Formula  Symmetry  Case  Functional  Atomic volume [A^3/atom]
Co2ZnGe  Cmmm  -  HSE06  11
GeSc2Se4  R3m  -  rVV10  25
RbK2ReO4  I-4  -  WC  19
SnPbGe3Si3  Pm  -1.6% biaxial strain in the (001) plane  WC  24
WV2N  C2/m  -  r2SCAN+SOC  12
ZrHf2Ru  P4mm  -  HSE06  20
WSeTe  Pm  -  r2SCAN+D3(BJ)  23
Cd3Zn2Te5  R3m  +3% uniaxial strain along [11-20]  PBEsol  32
Ga3AlPAs3  P3m1  -  mBEEF  22
BaCaMg  P4/nmm  -  PBEsol  40
Pd3CuSn2  P4/mmm  -  LAK  18
Ru2AlSi2  P-3m1  -  MACE-MPA-0 (machine-learned potential)  15